formula  symmetry  case  theory  remark  result
BeY3CrS7  P6_3, hexagonal  neutral sulfur monovacancy (site 3 of 3), supercell of 24 atoms  HSE06 hybrid DFT  not the ground state  computed occupied-unoccupied gap 1.498 eV; net μ_spin per cell 8 Bohr magnetons; maximum local spin moment 3.600 Bohr magnetons
titanium monosulfide (TiS)  P6_3/mmc, hexagonal  antimony substitutional on titanium, 1 out of 18  PET-OMat-S (machine-learned potential)  -  substitution energy 5.14 eV
Cu4MnTe4  I-42m, tetragonal  iron substitutional on manganese, 1 out of 4  r²SCAN+rVV10  -  DOS within ~0.4 eV of EF 0.443 states/eV per atom; spin polarization around the Fermi energy 29.41 %; net μ_spin per cell 14.15 Bohr magnetons; maximum local spin moment 4.103 Bohr magnetons
SrCaRh2Ge2  P4mm  Sc substituting for Ca, 1 in 4  r²SCAN+D3(BJ)-ATM+SOC  -  substitution energy -0.06 eV
(100)-oriented V7Si surface  I4/mmm, tetragonal  8.4 Å slab  DFT (PBEsol)  -  vacuum work function 4.67 eV
Au6Ag5Sn  C2/m, monoclinic  -  r2SCAN meta-GGA  -  computed band-gap energy 0.00 eV
VSnPt2Se8  C2/m, monoclinic  isolated sheet, 1-layer  BEEF-vdW  doubtful: differences from other cells or methods may come from unequal k-meshes, smearings or other settings  spin polarization around the Fermi energy 80.53 %
Ca3RhZn3  P-1, triclinic  zirconium substitutional on calcium (8-fold site), 1 out of 12  EV93  -  DOS within ~0.4 eV of EF 0.606 states/eV per atom
Sc4Ru3Pd  P4/mmm, tetragonal  platinum substitutional on palladium, 1 out of 4  HISS  -  DOS within ~0.4 eV of EF 0.383 states/eV per atom
BaCaCdPAs  Cmc2_1, orthorhombic  -  HSE12s  -  computed lowest direct band-gap energy E_dir 1.583 eV
TiSbTe  C2/m  neutral Sb-on-Ti antisite, 30-atom cell, from the pure elements  r²SCAN+D3(BJ)  doubtful: it includes the strain energy of another functional's geometry  formation enthalpy 3.52 eV
Zr4AlC2Sb  P-6m2  -  PET-MAD-S 1.6 (machine-learned potential)  without LO-TO splitting  highest Γ-point phonon frequency 562 cm^-1
WMo8Pt3  P2/m  neutral Mo vacancy (site 4 of 5), 24-atom cell, from the pure elements  MACE-MPA-0 (machine-learned potential)  -  formation enthalpy 2.01 eV
Mo5S3Se7  Cm  sheet, 1 layer  DFT-LDA  -  conduction-band effective mass 0.50 m_0
Y5InSe4  I4/m  neutral Y interstitial, 30-atom cell  HSE06 hybrid DFT  -  DOS within ~0.4 eV of EF 0.354 states/eV per atom
ordered BiSbS1.5Te1.5  -  isolated sheet  DFT-LDA  -  electron affinity 5.25 eV
La6NO5  C2/m  Sr substituting for La (site 1 of 2), 1 in 18  r2SCAN meta-GGA  -  DOS within ~0.4 eV of EF 0.401 states/eV per atom
lithium hydrogen selenide (LiHSe)  Cc, monoclinic  neutral lithium monovacancy, supercell of 72 atoms  HSE06 hybrid DFT  -  maximum local spin moment 0.044 Bohr magnetons
V5Sn  Cmmm  (100) surface, 4.3 Å film  HSE06 hybrid DFT  -  vacuum work function 4.72 eV
CaCuAs  P-62m  (10-10) surface, 5.8 Å film  r²SCAN+D4  doubtful  vacuum work function 2.67 eV
RuCo  R-3m, rhombohedral  silver substitutional on ruthenium (next to 6 Co and 6 Ru), 6.25% Ag doping  DFT (PBEsol)  -  DOS within ~0.4 eV of EF 1.361 states/eV per atom; spin polarization around the Fermi energy -13.40 %; net μ_spin per cell 18.2 Bohr magnetons; maximum local spin moment 1.666 Bohr magnetons
Pt4Cu2Al9  P3m1, trigonal  mercury substitutional on aluminum (site 6 of 9), 1 out of 27  DFT (PBEsol)  -  substitution energy 0.90 eV
ordered Mg0.4Cd0.2Zn0.4O  R-3m, rhombohedral  neutral hydrogen interstitial defect, 40-atom simulation cell, with respect to the elemental phases  r²SCAN+D3(BJ)  -  formation enthalpy 2.43 eV
WPtAu  P4/nmm  (100) surface, 4.2 Å film  DFT (PBEsol)  -  vacuum work function 4.87 eV